Within B3LYP-D4/C-PCM with no outer waters, aqueous [WO3Cl2]³⁻ (trigonal bipyramidal, doublet) is found to have a bond length from W to Cl of 2.554 Å, a shortest bond length from W to oxo of 1.819 Å and a longest bond length from W to oxo of 1.880 Å.